| Crystal | Symmetry | Case | Functional | Remark | Result |
|---|---|---|---|---|---|
| CuAsO₂ | - | neutral Cu vacancy (V_Cu) in a sheet, 32-atom supercell | r2SCAN | - | vertical distance between the top and bottom atoms 1.589 angstrom; mean radial displacement of the defect's first coordination shell (positive outward) -0.007 angstrom; largest displacement of a host atom 0.235 angstrom |
| CuF₃ | - | neutral Cu vacancy (V_Cu) in a sheet, 32-atom supercell | HSE06 | - | vertical distance between the top and bottom atoms 2.105 angstrom; mean radial displacement of the defect's first coordination shell (positive outward) 0.139 angstrom; largest displacement of a host atom 0.202 angstrom |
| ZrMo2Se4Te2 | - | neutral Mo vacancy (next to 5 Se and 1 Te) in a sheet, 27-atom cell | PBEsol | - | vertical distance between the top and bottom atoms 3.729 angstrom; mean radial displacement of the defect's first coordination shell (positive outward) -0.089 angstrom; largest displacement of a host atom 0.335 angstrom |
| NbW₂Mo₂S₁₀ | - | neutral S vacancy (V_S) (next to 2 Mo and 1 W) in a sheet, 30-atom supercell | PBEsol | - | vertical distance between the top and bottom atoms 3.243 angstrom; mean radial displacement of the defect's first coordination shell (positive outward) -0.005 angstrom; largest displacement of a host atom 0.129 angstrom |
| ZrSeHI | R3m, rhombohedral | isolated sheet, 1-layer-thick film | r²SCAN+D3(BJ) | - | vertical distance between the top and bottom atoms 3.820 angstrom; lattice parameter along the a axis 3.692 angstrom |
| Zr₃S₂Se₃Te | - | neutral Se on the Zr site (Se_Zr) (next to 1 S, 4 Se and 1 Te) in a sheet, 27-atom supercell | HSE06 | - | vertical distance between the top and bottom atoms 3.536 angstrom; mean radial displacement of the defect's first coordination shell (positive outward) -0.013 angstrom; largest displacement of a host atom 0.133 angstrom |
| VMoNbS₆ | - | neutral S vacancy (Vac_S) (next to 1 Mo and 2 Nb) in a sheet, 27-atom supercell | r2SCAN | - | vertical distance between the top and bottom atoms 3.227 angstrom; mean radial displacement of the defect's first coordination shell (positive outward) -0.030 angstrom; largest displacement of a host atom 0.096 angstrom |
| Sn3S4Se2 | - | neutral Se vacancy in a sheet, 36-atom cell | r2SCAN | - | vertical distance between the top and bottom atoms 3.181 angstrom; mean radial displacement of the defect's first coordination shell (positive outward) 0.256 angstrom; largest displacement of a host atom 0.260 angstrom |
| WMo₂Se₆ | - | neutral Se on the Mo site (Se_Mo) (site 1 of 2) in a sheet, 27-atom supercell | PBEsol | - | vertical distance between the top and bottom atoms 3.474 angstrom; mean radial displacement of the defect's first coordination shell (positive outward) 0.115 angstrom; largest displacement of a host atom 0.195 angstrom |
| Sb₆S₄Te₅ | - | neutral Sb vacancy (V_Sb) (site 5 of 6) in a sheet, 30-atom supercell | PBEsol | - | vertical distance between the top and bottom atoms 7.247 angstrom; mean radial displacement of the defect's first coordination shell (positive outward) 0.203 angstrom; largest displacement of a host atom 0.590 angstrom |
| CuC₃NH₄I | - | neutral N on the C site (N_C) (next to 1 H) in a sheet, 40-atom supercell | r2SCAN | - | vertical distance between the top and bottom atoms 5.410 angstrom; largest displacement of a host atom 0.193 angstrom |
| WMo₂S₅Te | - | neutral S vacancy (V_S) (site 2 of 5) in a sheet, 27-atom supercell | HSE06 | - | vertical distance between the top and bottom atoms 3.524 angstrom; mean radial displacement of the defect's first coordination shell (positive outward) -0.021 angstrom; largest displacement of a host atom 0.069 angstrom |
| GeAs₂ | - | neutral Ge vacancy (V_Ge) (site 2 of 2) in a sheet, 48-atom supercell | HSE06 | - | vertical distance between the top and bottom atoms 6.057 angstrom; mean radial displacement of the defect's first coordination shell (positive outward) -0.633 angstrom; largest displacement of a host atom 2.205 angstrom |
| ZrTeS4 | - | neutral Zr-on-Te antisite in a sheet, 36-atom cell | r2SCAN | - | vertical distance between the top and bottom atoms 2.942 angstrom; mean radial displacement of the defect's first coordination shell (positive outward) -0.063 angstrom; largest displacement of a host atom 0.076 angstrom |
| Hf₂VS₄Te₂ | - | neutral vanadium on the Te site in a sheet, 27-atom supercell | r2SCAN | - | vertical distance between the top and bottom atoms 3.841 angstrom; mean radial displacement of the defect's first coordination shell (positive outward) 0.253 angstrom; largest displacement of a host atom 0.647 angstrom |
| Mo₃S₂Se₄ | - | As substituting for S (As_S) (site 2 of 2) in a sheet, As doping level: 16.7% | r2SCAN | - | vertical distance between the top and bottom atoms 3.373 angstrom; mean dopant-site bond length (CN = 3) 2.508 angstrom; relative change in area per atom 1.316 % |
| BiSF | P3m1, trigonal | isolated sheet, 3-layer | r²SCAN+D3(BJ) | doubtful | vertical distance between the top and bottom atoms 12.06 angstrom; average interlayer spacing 4.788 angstrom |
| Sr₂CaI₆ | - | neutral Ca vacancy (V_Ca) in a sheet, 45-atom supercell | HSE06 | - | vertical distance between the top and bottom atoms 4.783 angstrom; mean radial displacement of the defect's first coordination shell (positive outward) -0.078 angstrom; largest displacement of a host atom 0.666 angstrom |
| BSe | - | neutral B on the Se site (B_Se) in a sheet, 36-atom supercell | r2SCAN | - | vertical distance between the top and bottom atoms 3.558 angstrom; mean radial displacement of the defect's first coordination shell (positive outward) -0.160 angstrom; largest displacement of a host atom 0.168 angstrom |
| ZrSHBr | R3m | sheet, 1 layer | r²SCAN+D3(BJ) | - | vertical distance between the top and bottom atoms 3.526 angstrom; lattice parameter along the a axis 3.553 angstrom |
| YbIn₃ | - | (111) surface slab, thickness ≈ 8 Å, Ga substituted for the outermost In | PBEsol | doubtful | vertical distance between the top and bottom atoms 5.330 angstrom; distance from a substituent to the closest unsubstituted atom of the slab 2.955 angstrom |
| YBr3 | - | neutral Br-on-Y antisite in a sheet, 32-atom cell | r2SCAN | - | vertical distance between the top and bottom atoms 3.368 angstrom; mean radial displacement of the defect's first coordination shell (positive outward) 0.053 angstrom; largest displacement of a host atom 0.097 angstrom |
| Zr₂TaS₆ | - | neutral Zr vacancy (V_Zr) in a sheet, 27-atom supercell | r2SCAN | - | vertical distance between the top and bottom atoms 3.010 angstrom; mean radial displacement of the defect's first coordination shell (positive outward) 0.030 angstrom; largest displacement of a host atom 0.237 angstrom |
| Hf2TiS5Se | - | Sb substituting for Hf (next to 6 S) in a sheet, 25% Sb | r2SCAN | - | vertical distance between the top and bottom atoms 3.054 angstrom; mean dopant-site bond length (CN = 6) 2.576 angstrom; relative change in area per atom 1.338 % |